DFT results

Cmcm LaRh(001) on Fm-3m SrO(100), fit 2 by r2SCAN+rVV10 => minimum interfacial distance 2.27 angstrom, interface dipole 2.08 eV
tetragonal CuGaSe2(101) covered by cubic ZnTe(110) by r2SCAN+rVV10 => work of interfacial separation 0.494 J/m^2, minimum interfacial distance 2.47 angstrom, interface dipole -0.137 eV
cubic TiC(100) covered by TiSi2(111) [Fddd] by r2SCAN+rVV10 => work of interfacial separation 2.07 J/m^2, minimum interfacial distance 1.81 angstrom, junction contact potential -0.0569 eV
I-43d Th3Sb4(110) on F-43m BeS(110) by r2SCAN+rVV10 with HSE06 band edges => valence-band edge of Th3Sb4 above that of BeS 2.60 eV, conduction-band edge of Th3Sb4 above that of BeS -1.35 eV